Calculated properties

[hybrid DFT (HSE06)] orthorhombic RbC(010) (Pnma), 4.7 Å film: ionisation energy = 3.56 eV
[DFT-LDA] CdSn7O8 (Pmm2), sheet, 2 layers (remark: doubtful): ionisation energy = 4.56 eV
[PBEsol+D3] tetragonal ordered In0.2Al0.8N(100) (I-4), 14.2 Å film: ionisation energy = 5.79 eV
[DFT (r2SCAN)] trigonal copper gallium telluride(11-20) (P3m1), 6.4 Å film: ionisation energy = 5.05 eV
[DFT (r2SCAN)] NiSeO3 (Pnma), (100) surface, 8.8 Å film (remark: not the ground state): ionisation energy = 7.05 eV
[DFT (r2SCAN)] trigonal BaZn2Sb2(11-20) (P-3m1), 9.1 Å film: ionisation energy = 3.66 eV
[HLE16] ZnTiN2 (Pna21), (010) surface, 16.2 Å film: ionisation energy = 5.65 eV
[TASK] monoclinic CrTi2Te4(110) (C2/m), 3.6 Å film: ionisation energy = 4.90 eV
[sX-LDA] Sr2Zn3O5, (010) film, about 8 Å thick (on the ordered crystal's own axes): ionisation energy = 5.54 eV
[DFT (r2SCAN)] rhombohedral Sr2BiI(11-20) (R-3m), 7.3 Å film: ionisation energy = 3.52 eV
[HISS+SOC] rhombohedral Cs4ZnAs2(11-20) (R-3m), 15.4 Å film: ionisation energy = 2.70 eV
[r²SCAN+rVV10] Ba2CdZnO2S2 (P3m1), (11-20) surface, 10.2 Å film: ionisation energy = 4.62 eV
[vdW-DF2] monoclinic MgMnF4(001) (C2/c), 7.3 Å film: ionisation energy = 6.23 eV
[DFT (r2SCAN)] hexagonal strontium telluride(10-10) (P63/mmc), 15.9 Å film: ionisation energy = 5.39 eV
[DFT (PBEsol)] Cs2UO4 (I4/mmm), (100) surface, 8.7 Å film: ionisation energy = 3.55 eV
[DFT-LDA] orthorhombic Ca2CdAsBi(100) (Cmc21), 4.5 Å film: ionisation energy = 4.02 eV
[hybrid DFT (HSE06)] Cd4MnS4Se (I-4), (100) surface, 4.6 Å film: ionisation energy = 6.50 eV
[DFT (r2SCAN)] Mo2SSe2Te, 2D sheet (remark: doubtful): ionisation energy = 5.08 eV
[TASK] monoclinic ordered Ga0.4Al0.6P(100) (C2), 4.3 Å film: ionisation energy = 5.92 eV
[r²SCAN+D3(BJ)-ATM] AlB2N2P (I-4m2), (100) surface, 8.9 Å film: ionisation energy = 4.48 eV
[DFT (r2SCAN)] orthorhombic PbCdSnTe3(100) (Imm2), 8.8 Å film: ionisation energy = 4.64 eV
[optB88-vdW] Ni2SeS3, Te substituting for Se in a sheet, 1 in 6 (remark: doubtful): ionisation energy = 5.19 eV
[DFT (r2SCAN)] rhombohedral MgCd2ZnS4(11-20) (R3m), 6.0 Å film: ionisation energy = 6.24 eV
[hybrid DFT (HSE06)] orthorhombic ordered Cd0.5Zn0.5S(110) (Pmc21), 10.2 Å film: ionisation energy = 6.56 eV
[hybrid DFT (HSE06)] tetragonal BeCN2(110) (I-42d), 13.6 Å film: ionisation energy = 7.37 eV
[DFT (r2SCAN)] Hf2ZrS4Se2, niobium-for-zirconium substitution in a sheet, 1 in 4: ionisation energy = 5.67 eV
[hybrid DFT (HSE06)] InGeS3, zinc-for-indium substitution in a sheet, 1 in 8 (remark: doubtful: the k-mesh, or the interpolation on it, may be too coarse): ionisation energy = 6.64 eV
[DFT (r2SCAN)] PtAgO2 (C2/m), (110) surface, 8.8 Å film: ionisation energy = 5.72 eV
[DFT (r2SCAN)] Sr2SbBr, (001) film, about 10 Å thick ({100} on the underlying cubic axes), with As for the outermost Sb: ionisation energy = 3.60 eV
[PBEsol+D3] tetragonal ordered ZnS0.8Te0.2(100) (I-4), 8.7 Å film: ionisation energy = 5.32 eV
[mTASK] monoclinic SbSeCl (C2/m), 2D sheet, 4 layers: ionisation energy = 6.04 eV
[DFT (r2SCAN)] KIrS2 (R-3m), (11-20) surface, 7.4 Å film: ionisation energy = 3.70 eV